Simulation summary

* YCu<sub>4</sub>In (No. 216), r2SCAN structure: LAK (remark: its Fermi surface is small, so slight doping could change this greatly) G/A (ballistic) across (001) 0.0200 ×10¹⁵ S/m², G/A (ballistic) across (110) 0.0209 ×10¹⁵ S/m², G/A (ballistic) across (111) 0.0210 ×10¹⁵ S/m²
* Ce-doped polar orthorhombic Hf<sub>0.5</sub>Zr<sub>0.5</sub>O<sub>2</sub> (Pca2₁) with Ce on 12.5% of cation sites, (001) film at -2% biaxial strain, one quasi-random Hf14Zr14Ce4O64 cell, single domain, axis 1 the long one and 3 along the polarization as counted from fluorite: DFT-LDA (remark: not checked against measurements) d33,f (clamped film, out-of-plane) -2.50 pm/V
* In<sub>2</sub>O<sub>3</sub> (amorphous), O atom (bonded to 4 In; 2.88 Å from the defect) at an O vacancy holding one H (charge +1; as H on metal; the missing O was bonded to 3 In; nearest metals In at 2.3 Å, In at 2.7 Å, In at 2.8 Å, In at 2.8 Å and In at 3.6 Å): r2SCAN meta-GGA (remark: such values missed their lab check; a learned potential made the glass) ¹⁷O quadrupole coupling C_Q (eQV_zz/h) -2.19 MHz, asymmetry parameter η of the electric field gradient tensor 0.73
* Ge(100)-p(2×2) + 3.1 HCl/nm², adsorbed on the bare buckled-dimer surface, 1.28 nm² cell: r2SCAN+rVV10 (remark: from a provisional projection) average Cl–Ge ICOHP of added Cl bonded to 1 Ge -6.21 eV, ICOBI_avg (Cl–Ge) for added Cl with 1 Cl–Ge bonds 0.87
* a-SiO<sub>2</sub> (4.1 OH/nm²), WF6 adsorbed on a full inhibitor layer of (dimethylamino)trimethylsilane (bound by SiMe3(NMe2) + H* → SiC3H9* + C2H7N; 2.8 per nm²), less one molecule per cell,, 1.45 nm² cell: rev-vdW-DF2//r2SCAN+rVV10 (remark: not checked against measurements; one patch of a glass that a learned potential made; the slab has a lower form) molecular adsorption energy, E(surface + molecule) − E(surface) − E(molecule) -0.31 eV
* low-density amorphous structure of InGaZnO<sub>4</sub> at 4.75 grams per cubic centimetre, Zn atom (bonded to 4 O at 1.87 to 2.07 Å), defect-free, quenched sample 6: r2SCAN meta-GGA (remark: such values missed their lab check; a learned potential made the glass; the sign means little, as η is near 1) C_Q (e²qQ/h) of ⁶⁷Zn 23.7 MHz, asymmetry parameter η of the electric field gradient tensor 0.96
* Si(111), with one F on each top Si atom, etch step (*Si)3Si• + C2F6(g) → (*Si)3SiF + CF3(CF2)(g) (the dangling bond taking F from C2F6), 1.15 nm² cell: r2SCAN+rVV10 (remark: not checked against measurements) E<sub>ads</sub> before reaction (negative = bound) -0.26 eV, reaction energy from the separated reactants to the separated products -0.40 eV, reaction energy before product desorption, relative to the separated reactants -0.60 eV, product desorption energy 0.20 eV
* NH<sub>2</sub>/NH-terminated β-Si<sub>3</sub>N<sub>4</sub>(0001) with 6.0 NH<sub>2</sub> nm⁻² and 6.0 NH nm⁻², O atom (in C2F3O2, which has no bond to the surface; bonded to C; accepting an H bond from N; one of 2 alike) of reacted CF3COOH (split into C2F3O2 (with no bond to the surface) and H (on N)), coverage 0.67 per nm²: r2SCAN+rVV10 (remark: other products may be lower) bond length d(O-C) 1.23 Å, accepted H-bond length (H···acceptor, N donor) 1.95 Å, perpendicular height above the outermost heavy atom of the adsorbate-free substrate 1.7 Å
* wz-AlN with a cation-site La concentration of 8.33%, (0001) film at +2% biaxial strain, one quasi-random Al44La4N48 cell, lowest unconstrained path found for polarization reversal in 48 formula units: DFT-LDA (remark: not checked against measurements) ferroelectric switching energy barrier 60.8 meV per formula unit
* monoclinic gallia, vacancy–carbon defect pair (V<sub>O</sub>–C<sub>O</sub>), charge -2, on the O site with 3 Ga at 1.84 to 1.94 Å and the O site with 4 Ga at 1.87 to 2.07 Å: r2SCAN meta-GGA (remark: such values missed their lab check) initial-state O 1s core-level binding energy shift relative to the pristine crystal for an atom 3.9 Å from the defect center -1.31 eV, initial-state O 1s core-level binding energy shift relative to the pristine crystal for an atom 4.4 Å from the defect center -0.74 eV
* bare A face of GaAs(111) reconstructed with 2×2 periodicity, reaction CBr4(g) → CBr3* + Br* (dissociative adsorption; CBr3 goes to the As atom and Br to the Ga atom) at two bonded surface atoms (bare Ga and bare As), 1.66 nm² cell: transition-state theory on HSE06-D3(BJ)//r2SCAN+rVV10 (remark: r2SCAN+rVV10 missed its lab check on barriers; its electronic state is in doubt) log10 r (r in s⁻¹ per free site), from the gas phase at 1 Torr and 400 °C 3.2, log10 r (r in s⁻¹ per free site), from the gas phase at 1 Torr and 550 °C 3.0, log10 r (r in s⁻¹ per free site), from the gas phase at 1 Torr and 700 °C 2.9, lg(k/s⁻¹), adsorbed state → TS, at 400 °C 9.1, lg(k/s⁻¹), adsorbed state → TS, at 550 °C 9.8, lg(k/s⁻¹), adsorbed state → TS, at 700 °C 10.3
* gaseous Al(NEtMe)3, name: tris(ethylmethylamido)aluminium: ωB97X-D3(BJ) zero-point energy 9.117 eV
* an adlayer of CHC on N-terminated ε-TaN(10-11), 1.12 nm² cell: optB88-vdW//rev-vdW-DF2 (remark: not checked against measurements; at best metastable in rev-vdW-DF2) ΔE<sub>f</sub> per adsorbate at 8.9 nm^-2 vs. CH<sub>4</sub>(g) and H<sub>2</sub>(g), mean 3.31 eV, ΔE<sub>f</sub> per adsorbate at 10.7 nm^-2 vs. CH<sub>4</sub>(g) and H<sub>2</sub>(g), mean 3.49 eV
* gas-phase dissociative attachment (e + RuF₃(OH) → OH⁻ + RuF₃): CCSD(T)//ωB97X-D3(BJ) (remark: not checked against measurements; a ground state's spin is unsure) thermochemical reaction threshold ΔE(0 K) 1.01 eV
* the reaction CpH* → (Cp)* + H* on Ir(211): r2SCAN+rVV10//rev-vdW-DF2 (remark: the same calculation in rev-vdW-DF2 missed its lab check) transition-state energy relative to the adsorbed reactant 0.69 eV, E<sub>TS</sub> − E(gas-phase reactant) -3.07 eV
* gas-phase ion-pair formation e⁻ + MoCpMe(CO)3 → MoMe(CO)3⁺ + Cp⁻ + e⁻: B2GP-PLYP-D3(BJ)//ωB97X-D3(BJ) (remark: not checked against measurements) thermochemical reaction threshold ΔE(0 K) 9.95 eV
* gaseous ZrO(OH)2⁻, doublet, anion of: dihydroxooxozirconium: ωB97X-D3(BJ) zero-point energy 0.748 eV, lowest harmonic vibrational frequency 139 cm-1, ω<sub>max</sub> (harmonic) 3950 cm-1
* α-aluminium oxide (No. 167), oxygen interstitial, charge +2, spin 1, about C1 symmetry, nucleus: O with 4 Al at 1.87 to 2.03 Å, 2.29 Å from the atom with the most spin: r2SCAN on HSE06 geometries (remark: a lower, rearranged state exists; the ground state is unsure) ¹⁷O NQCC 1.53 MHz, ∫(ρ↑ − ρ↓) dV over the atom's Voronoi cell 0.092 electrons
* the aqueous oxidation of the Si-H bond of Si(SiH3)(SnH3)(OH)-H (a cluster model of SiGeSn) by H2O2, 3 further explicit waters, etchant at 1 mol/L, one-step oxidation: ωB97M-V/SMD//B3LYP-D4 (remark: this method missed its lab check; B3LYP-D4 and ωB97M-V disagree, so the saddle may be misplaced; a lower path may exist; probably too high, as this functional overestimates saddles with a long O-O bond) free energy of activation ΔG<sub>act</sub> (25 °C, max. rise from reactants or any prior minimum) 162.1 kJ/mol, log10 of the pseudo-first-order Eyring rate constant per bond in s⁻¹ at 25 °C and 1 mol/L etchant -15.6, log k<sub>2</sub> (Eyring, per bond, k<sub>2</sub> in M⁻¹ s⁻¹, 25 °C, infinite dilution) -15.6
* Mg-doped polar orthorhombic ZrO<sub>2</sub> (Pca2₁) with Mg on 3.12% of cation sites and charge-compensating vacancies on 1.56% of O sites, (111) film at -2% biaxial strain, one quasi-random Zr31MgO63 cell: r2SCAN meta-GGA (remark: not checked against measurements) orientationally averaged static dielectric constant, clamped cell 24.7, out-of-plane static dielectric constant at fixed strain 26.4, ε<sub>∞</sub> (mean) 4.96, static k value along the long a-axis at fixed strain 20.6, constant-strain static dielectric constant, b-axis component 25.4, static k value along the polar c axis at fixed strain 28.1
* gaseous VOBr⁻, anion of: bromooxovanadium: ωB97M-V//ωB97X-D3(BJ) GS spin multiplicity 4
* Cu2O(100) with 5.6 bridging OH per nm² (a model of copper's native oxide), inhibitor layer of butylphosphonic acid (bound by BuPO3H2 + OH* → PC4H10O3* + H2O), 1.43 nm² cell: r2SCAN+rVV10 (remark: this method missed its lab check on layers' densities and losses) reaction energy per added molecule from 0 to 0.7 per nm² -1.03 eV, reaction energy per added molecule from 0.7 to 1.4 per nm² -1.46 eV, reaction energy per added molecule from 1.4 to 2.1 per nm² -1.16 eV, reaction energy per added molecule from 2.1 to 2.8 per nm² -1.51 eV, reaction energy per added molecule from 2.8 to 3.5 per nm² -1.37 eV, reaction energy per added molecule from 3.5 to 4.2 per nm² -1.36 eV
* aluminium (Al) (No. 225), O bound to a monovacancy, O next to 3 Al, including the vacancy's formation, O taken from O2 gas: r2SCAN meta-GGA (remark: not checked against measurements) solution energy E<sub>sol</sub> excluding zero-point energy -2.90 eV, ZPE-corrected solution energy -2.86 eV
* magnesia (MgO), beryllium at the magnesium position: DD-RSH-CAM (remark: the carriers may be the host's own; a charge may not be stable; the host's gap may be too wide) (2+/+) level relative to the valence band maximum 1.08 eV, (2+/+) level's depth below the conduction band minimum 7.45 eV